First-principles data

formula & symmetry & method & remark & ΔH_mix relative to HfTiS₃Se (Pm) and HfSnS₃Se (Pm) [meV/atom] \\
\hline
Hf₂TiSnS₆Se₂ & Cm & HSE06+D3(BJ) & doubtful: it includes the strain energy of another functional's geometry & 18.73 \\